{"formula": "Be4CuAl", "sg": "Cm", "case": "neutral Cu-on-Be antisite (12-fold site), under -4.5% of biaxial strain in the (110) plane, 36-atom cell, from the pure elements", "xc": "PET-OMAD-S (machine-learned potential)", "defect formation energy [eV]": -0.4}
{"formula": "InAl2Sb3", "sg": "I-4m2", "case": "neutral indium antisite on the aluminum site (InAl), supercell size: 30 atoms, reference: pure elements", "xc": "GGA-PBEsol", "defect formation energy [eV]": 0.1}
{"formula": "AlBN2", "sg": "P3m1", "case": "neutral N vacancy (next to 1 B), under -1% of biaxial strain in the (0001) plane, 36-atom cell, from the pure elements", "xc": "LDA", "remark": "doubtful: it includes the strain energy of another functional's geometry", "defect formation energy [eV]": 5.0}
{"formula": "Na3OCl", "sg": "Pm-3m", "case": "neutral sodium vacancy defect (VNa), supercell size: 35 atoms, reference: pure elements", "xc": "LDA", "defect formation energy [eV]": 3.0}
{"formula": "Hf2Ti3CN4", "sg": "R3m", "case": "neutral N interstitial, 40-atom cell, from the pure elements", "xc": "GGA-PBEsol", "defect formation energy [eV]": 3.3}
{"formula": "PtZnGa2Al2", "sg": "R3m", "case": "neutral platinum antisite on the gallium site (PtGa) (4-fold site), supercell size: 24 atoms, reference: pure elements", "xc": "GGA-PBEsol", "defect formation energy [eV]": -0.6}
{"formula": "Be2YNbSi2", "sg": "P-3m1", "case": "neutral yttrium vacancy defect (VY), supercell size: 24 atoms, reference: pure elements", "xc": "RPBE", "remark": "doubtful: it includes the strain energy of another functional's geometry", "defect formation energy [eV]": 4.6}
{"formula": "BaPtSb", "sg": "P-6m2", "case": "neutral platinum vacancy defect (VPt), supercell size: 24 atoms, reference: pure elements", "xc": "r²SCAN", "defect formation energy [eV]": 1.2}
{"formula": "YScAlN3", "sg": "P3m1", "case": "neutral nitrogen vacancy defect (VN) (next to 3 Sc and 3 Y), supercell size: 24 atoms, reference: pure elements", "xc": "revPBE", "remark": "doubtful: it includes the strain energy of another functional's geometry", "defect formation energy [eV]": 3.6}
{"formula": "AlGaN2", "sg": "P-4m2", "case": "neutral aluminum vacancy defect (VAl), supercell size: 32 atoms, reference: pure elements", "xc": "r2SCAN+D3(BJ)-ATM", "remark": "doubtful: the cell, or its vacuum, may be too small for this result", "defect formation energy [eV]": 9.1}
{"formula": "AlF3", "sg": "Cmcm", "case": "neutral fluorine vacancy defect (VF) (site 2 of 4), fluorine-rich, 24 atoms/cell", "xc": "GGA-PBE", "defect formation energy [eV]": 6.7}
{"formula": "HfSnPtSe6", "sg": "P3m1", "case": "neutral Sn-on-Se antisite (site 5 of 6), 36-atom cell, from the pure elements", "xc": "r2SCAN+D3(BJ)", "defect formation energy [eV]": 1.7}
{"formula": "Pt3Cd", "sg": "Pm-3m", "case": "neutral Pt vacancy, 32-atom cell, Pt-rich", "xc": "GGA-PBEsol", "defect formation energy [eV]": 1.3}
{"formula": "MoRe3S4Te4", "sg": "R3m", "case": "neutral Re interstitial, 48-atom cell, from the pure elements", "xc": "SCAN", "remark": "doubtful: it includes the strain energy of another functional's geometry", "defect formation energy [eV]": 3.2}
{"formula": "K2MoO4", "sg": "Fd-3m", "case": "neutral molybdenum vacancy defect (VMo), supercell size: 28 atoms, reference: pure elements", "xc": "GGA-PBEsol", "defect formation energy [eV]": 16.8}
{"formula": "Si3P4", "sg": "I-43d", "case": "neutral silicon vacancy defect (VSi), silicon-rich, 28 atoms/cell", "xc": "GGA-PBEsol", "remark": "doubtful: it includes the strain energy of another functional's geometry", "defect formation energy [eV]": 0.6}